DFT results

Compound & Case & Functional & Remark & Out-of-plane polar cation-anion offset in cation plane 2 [Å] & Out-of-plane polar cation-anion offset in cation plane 3 [Å] & Out-of-plane polar cation-anion offset in cation plane 4 [Å] & Out-of-plane polar cation-anion offset in cation plane 5 [Å] & Out-of-plane polar cation-anion offset in cation plane 6 [Å] & Out-of-plane polar cation-anion offset in cation plane 7 [Å] \\
\hline
a shorted capacitor of polar (Pca21) Hf0.5Zr0.5O2 (001) between Ti-ended TiN(111) electrodes & 8 cation planes thick, ordered alloy, rock-salt TiN strained to fit the film, abrupt single-domain model, polarization counted from cubic fluorite, with 1/2 O removed for each outermost cation at its top interface, polarized away from the top interface, planes counted from the interface that the polarization points away from & r²SCAN+rVV10 & not checked against measurements; the film became distorted at an interface & 0.24 & 0.25 & 0.25 & 0.25 & 0.25 & 0.17 \\
(001)-oriented polar orthorhombic Hf0.5Zr0.5O2 (space group Pca2_1) between short-circuited (110)-oriented tungsten electrodes & 8 cation planes thick, ordered alloy, bcc W strained to fit the film, abrupt single-domain model, polarization counted from cubic fluorite, with 1/2 O added for each outermost cation at its top interface, polarized toward the top interface, planes counted from the interface that the polarization points away from & r²SCAN+rVV10 & not checked against measurements & 0.27 & 0.28 & 0.29 & 0.29 & 0.29 & 0.29 \\